First-principles data

r2SCAN+SOC predicts that WVN in P3m1 has a calculated band-gap energy of 0.0 eV.
HSE06 predicts that BaCa2O3 in Immm (on the lattice of BaSr2O3) has a calculated band-gap energy of 3.9 eV.
OFR2 predicts that CdSnAsSb in R3m (+3% uniaxial strain along [0001]) has a V/N of 32 Å³ per atom.
HSE06 gives LaZr<sub>2</sub>Ir<sub>2</sub> in I4/mmm a bulk elastic modulus of 134 GPa.
PBEsol gives In3Al2P4Sb in R3m (on the lattice of In3Ga2P4Sb) (remark: without LO-TO splitting) a maximum zone-center phonon frequency (no LO-TO splitting) of 415 cm⁻¹.
revTPSS predicts that CdO in R3m has an E − E<sub>ZB</sub> of -8.52 meV atom⁻¹.
PBEsol gives YGaO<sub>3</sub> in R32 a V/N of 12 Å³ per atom.
HSE06 gives ZrGeO<sub>4</sub> in Cmmm (-2.25% biaxial strain in the (010) plane, other dimensions held) a calculated smallest direct gap of 3.348 eV.